First-principles data

MACE-MPA-0 (machine-learned potential) run on Cr2SeTe (Pmn21) finished: B_0 = 52 GPa
r²SCAN run on chalcopyrite ZnGeAs2 (I-42d) finished: B_0 = 71 GPa
GGA-PBE run on tetragonal Hf2Si2SeS (P4mm) finished: B_0 = 111 GPa
PET-OMat-S (machine-learned potential) run on trigonal Hg6SSe4Te (P3m1) finished: B_0 = 39 GPa
rigid-ion Morse (force field) run on tetragonal Ca2ZrTiO6 (P4/mmm) finished: B_0 = 180 GPa
MACE-MPA-0+D3(BJ) (machine-learned potential) run on ZrGeSi2O8 (P1) finished: B_0 = 12 GPa
GGA-PBEsol run on simple cubic As finished: B_0 = 91 GPa [experiment: As (R-3m): bulk modulus = 63.1 GPa (298 K)]
PET-MAD-S 1.6 (machine-learned potential) run on orthorhombic Nb2Ti2CN3 (Cmmm) finished: B_0 = 279 GPa
GGA-PBEsol run on Er (Fm-3m) (remark: not the ground state) finished: B_0 = 24 GPa [experiment: Er (hcp, P63/mmc): bulk modulus = 44.4 GPa (300 K)]
MACE-MPA-0 (machine-learned potential) run on TaTiO4 (P21/c) finished: B_0 = 229 GPa
GGA-PBE run on orthorhombic W2IrAg (Pmm2) finished: B_0 = 266 GPa
SevenNet-l3i5 (machine-learned potential) run on trigonal MgZnO2 (P3m1) finished: B_0 = 120 GPa
r²SCAN run on hexagonal Sn2SbCl (P-6m2) finished: B_0 = 38 GPa
SevenNet-0 (machine-learned potential) run on rhombohedral MgCd2ZnS4 (R3m) finished: B_0 = 56 GPa
PET-MAD-S 1.6 (machine-learned potential) run on monoclinic ZrTiNb4Si12 (P2) finished: B_0 = 151 GPa
GGA-PBEsol run on cubic CdZnGa4O8 (F-43m) finished: B_0 = 178 GPa
SevenNet-0 (machine-learned potential) run on tetragonal Pb2SbF (P4/mmm) finished: B_0 = 46 GPa
rigid-ion Morse (force field) run on Ba2SrZr3O9 (Pmm2) (remark: doubtful) finished: B_0 = 181 GPa
MACE-MPA-0 (machine-learned potential) run on monoclinic Pt4Pd3NiSi8 (Pm) finished: B_0 = 169 GPa
GGA-PBEsol run on cubic Au2Pb (Fd-3m) finished: B_0 = 106 GPa
PET-MAD-S 1.6 (machine-learned potential) run on tetragonal In3As2Sb (I-4m2) finished: B_0 = 51 GPa
GGA-PBE run on L12 PdAu3 finished: B_0 = 143 GPa
MACE-MPA-0 (machine-learned potential) run on tetragonal Cs2SnPbCl6 (P4/mmm) finished: B_0 = 22 GPa
MACE-MPA-0 (machine-learned potential) run on tetragonal Cs2K3NaO2Te (P-4m2) finished: B_0 = 17 GPa
PET-OMAD-S (machine-learned potential) run on trigonal TaNbC (P3m1) finished: B_0 = 210 GPa
PET-OMat-S (machine-learned potential) run on orthorhombic Fe2CoCu (Pmmm) finished: B_0 = 146 GPa
GGA-PBE run on rock salt InP finished: B_0 = 75 GPa [experiment: bulk modulus = 130 GPa (NaCl, high-pressure phase, extrapolated to zero pressure, ADXD)]
rigid-ion Morse (force field) run on rhombohedral CuAlTi2O6 (R3) finished: B_0 = 188 GPa
GGA-PBE run on tetragonal In2AlAs3 (I-4m2) finished: B_0 = 54 GPa
MACE-MPA-0 (machine-learned potential) run on tetragonal Sr2RhO2S2 (I4/mmm) finished: B_0 = 63 GPa
PET-OMat-S (machine-learned potential) run on orthorhombic Hf3VSi8 (C222) finished: B_0 = 142 GPa
r²SCAN run on cubic BaTiO3 (Pm-3m), in the unit cell of BaTaO3 finished: B_0 = 129 GPa [experiment: unstrained BaTiO3 (cubic perovskite, Pm-3m): bulk modulus = 200 GPa]